At the LAK with a full core hole on r²SCAN geometries level, an O atom (neighbours Ga at 1.86 Å (which has 4 O), Zn at 2.03 Å (4 O), Zn at 2.05 Å (4 O), Zn at 2.11 Å (5 O)) in amorphous Ga-Zn oxide (Ga:Zn = 2:1) (defect-free, quenched sample 5, 1 eV broadening, energy scale calibrated to ZnO's measured peak) (remark: such values missed their lab check; a learned potential made the glass) shows a leading-edge position of the O K-edge XAS at σ_abs = 0.25 Mb of 532.31 eV, a centre of gravity of the oxygen K-edge X-ray absorption spectrum over 528–548 eV of 538.64 eV, an energy of the 1st of 2 peaks in the oxygen K-edge X-ray absorption spectrum of 534.9 eV and a photon energy of O K-edge absorption peak 2 of 2 of 537.9 eV.